First-principles data

Formula	Symmetry	Method	Result
orthorhombic La4GeTe3	#65	r²SCAN+rVV10	average La Bader charge 1.54 e; average Ge Bader charge -1.95 e; average Te Bader charge -1.40 e
triclinic HgNpCl5	#2	r²SCAN+rVV10	average Hg Bader charge 0.58 e; average Np Bader charge 2.32 e; average Cl Bader charge -0.58 e
YMg14Fe	Amm2	r2SCAN meta-GGA	average Mg Bader charge 0.31 e; average Fe Bader charge -3.80 e
Sm3TaO7	C2221	r2SCAN meta-GGA	average Sm Bader charge 2.21 e; average Ta Bader charge 3.03 e; average O Bader charge -1.38 e
orthorhombic YZr2Cu4Si4	#71	r2SCAN meta-GGA	average Y Bader charge 1.60 e; average Zr Bader charge 1.55 e; average Cu Bader charge -0.35 e; average Si Bader charge -0.82 e
orthorhombic LiMg2AlS4	#31	r2SCAN meta-GGA	average Li Bader charge 0.89 e; average Mg Bader charge 1.68 e; average Al Bader charge 2.36 e; average S Bader charge -1.65 e
Y2Ni12P7	P-6	r2SCAN meta-GGA	average Y Bader charge 1.71 e; average Ni Bader charge 0.10 e; average P Bader charge -0.66 e
monoclinic La8RuPd2C	#10	r2SCAN meta-GGA	average La Bader charge 0.98 e; average Ru Bader charge -2.12 e; average Pd Bader charge -1.81 e; average C Bader charge -2.06 e
monoclinic Na2Cr(CO3)(PO4)	#11	r²SCAN+U	average Na Bader charge 0.90 e; average Cr Bader charge 1.92 e; average C Bader charge 2.37 e; average P Bader charge 3.88 e; average O Bader charge -1.43 e
cubic Rb2NiF6 (rubidium hexafluoronickelate(IV))	#225	r²SCAN+U	average Rb Bader charge 0.92 e; average Ni Bader charge 1.86 e; average F Bader charge -0.62 e
triclinic Cr5(PO4)4	#2	r²SCAN+U	average Cr Bader charge 1.71 e; average P Bader charge 3.88 e; average O Bader charge -1.51 e
CaAgSi	P-6m2	r2SCAN meta-GGA	average Ca Bader charge 1.39 e; average Ag Bader charge -0.64 e; average Si Bader charge -0.75 e
orthorhombic LaY2Ni3In3	#38	r2SCAN meta-GGA	average La Bader charge 1.23 e; average Y Bader charge 1.60 e; average Ni Bader charge -1.07 e; average In Bader charge -0.40 e
tetragonal YSc2Ga9	#123	r2SCAN meta-GGA	average Y Bader charge 1.45 e; average Sc Bader charge 1.41 e; average Ga Bader charge -0.47 e
orthorhombic MoRh2Ir	#63	r2SCAN meta-GGA	average Mo Bader charge 1.10 e; average Rh Bader charge -0.26 e; average Ir Bader charge -0.57 e
tetragonal CsAuBr3 perovskite	#139	r²SCAN+rVV10	average Cs Bader charge 0.87 e; average Au Bader charge 0.38 e; average Br Bader charge -0.42 e
tetragonal Mg2Ir2AgZn5	#127	r2SCAN meta-GGA	average Mg Bader charge 1.59 e; average Ir Bader charge -1.81 e; average Ag Bader charge -0.22 e; average Zn Bader charge 0.13 e
monoclinic ScNi8P2	#12	r2SCAN meta-GGA	average Sc Bader charge 1.69 e; average Ni Bader charge -0.08 e; average P Bader charge -0.53 e
monoclinic Li2BeB2O5	#15	r2SCAN meta-GGA	average Li Bader charge 0.91 e; average Be Bader charge 1.76 e; average B Bader charge 2.42 e; average O Bader charge -1.68 e
Sn3Se2S2	C2/m	r²SCAN+rVV10	average Sn Bader charge 1.15 e; average Se Bader charge -0.79 e; average S Bader charge -0.94 e
triclinic I4Cl	#1	r²SCAN+rVV10	average I Bader charge 0.11 e; average Cl Bader charge -0.43 e
CaYMg	P4/nmm	r2SCAN meta-GGA	average Ca Bader charge 0.93 e; average Mg Bader charge -1.47 e
Zr2TaAg	Pmmm	r2SCAN meta-GGA	average Zr Bader charge 1.00 e; average Ta Bader charge -0.91 e; average Ag Bader charge -1.10 e
orthorhombic Cs5Au2OI	#71	r²SCAN+rVV10	average Cs Bader charge 0.77 e; average Au Bader charge -0.80 e; average O Bader charge -1.45 e; average I Bader charge -0.81 e